DFT results

formula & space group & method & remark & energy of mixing from LiCu3 and AlCu3 in the Pm-3m structure [meV/atom] \\
\hline
Al1 Cu12 Li3 & Im$\bar{3}$m & vdW-DF3-opt1 & doubtful: it includes the strain energy of another functional's geometry & -8.498 \\